Cd<sub>10</sub>F<sub>4</sub>O<sub>4</sub>P<sub>2</sub>S<sub>9</sub> (I-4) by r²SCAN+rVV10 -> modulus of rigidity 13 GPa, elastic modulus 37 GPa
C<sub>2</sub>HfW(10-14) surface (R-3m) by r2SCAN -> E<sub>surf</sub> 1.6 J m-2